First-principles data

When a single Cl atom inserted into amorphous Ti37Al27C36 (averaged over cells, excluding ZPE) is calculated with PBEsol on rescaled r2SCAN geometries (remark: not checked against measurements; a site's energy may be too low, if the glass itself settled; a most stable site has a host atom moved to another place, and a lower one may have been missed; the glass itself settled at a site, which makes this unsure; a learned potential made the glass), the solution energy at the most stable site (per atom, from Cl2 gas) is -0.93 eV. We ran r2SCAN on an extra He atom in amorphous TaN (mean over cells, without zero-point energy) (remark: not checked against measurements; a learned potential made the glass) and found that its solution energy at the most stable site (per atom, from He gas) is 0.70 eV. We ran r2SCAN on an extra He atom in amorphous WN (in one cell, at the most stable site, with nearby atoms N 2.33, N 2.38, N 2.39, N 2.41, N 2.42, N 2.42, N 2.48, W 2.69, W 2.87, W 2.89, W 2.94, W 2.96, W 3.21, W 3.22 Å away, without zero-point energy) (remark: not checked against measurements; a learned potential made the glass) and found that its solution energy at the most stable site (per atom, from He gas) is 0.86 eV. We ran PBEsol on rescaled r2SCAN geometries on a single Cl atom inserted into amorphous Al60Ti40 (in one cell, at the most stable site, with nearby atoms Ti 2.31, Ti 2.36, Ti 2.40, Ti 2.43, Al 2.57 Å away, without zero-point energy) (remark: not checked against measurements; the glass itself settled at a site, which makes this unsure; a most stable site has a host atom moved to another place, and a lower one may have been missed; a learned potential made the glass) and found that its solution energy at the most stable site (per atom, from Cl2 gas) is -1.13 eV. We ran r2SCAN on a single O atom inserted into amorphous Ni60Nb40 (one supercell, lowest-energy site, neighbors Nb 2.14, Nb 2.18, Nb 2.25, Nb 2.26, Nb 2.26, Nb 2.72 Å, no zero-point energy) (remark: not checked against measurements; a most stable site has a host atom moved to another place, and a lower one may have been missed; a learned potential made the glass) and found that its solution energy at the most stable site (per atom, from triplet O2 gas) is -3.79 eV. We ran r2SCAN on a single B atom inserted into amorphous Ti60Ni40 (in one cell, at the most stable site, with nearby atoms Ni 2.12, Ni 2.17, Ti 2.32, Ti 2.39, Ti 2.44, Ti 2.45, Ti 2.53, Ti 2.56, Ti 2.59 Å away, without zero-point energy) (remark: not checked against measurements; a most stable site has a host atom moved to another place, and a lower one may have been missed; a learned potential made the glass) and found that its solution energy at the most stable site (per atom, from α-rhombohedral B) is -1.74 eV. We ran RPBE on rescaled r2SCAN geometries on a single O atom inserted into amorphous W2N (single-cell result, most stable binding site, local environment W 2.08, 2.22, 2.30, 2.37, 2.46 Å, without zero-point energy) (remark: not checked against measurements; the glass itself settled at a site, which makes this unsure; a cell of the glass isn't fully settled; a most stable site has a host atom moved to another place, and a lower one may have been missed; a learned potential made the glass) and found that its solution energy at the most stable site (per atom, from triplet O2 gas) is -2.94 eV.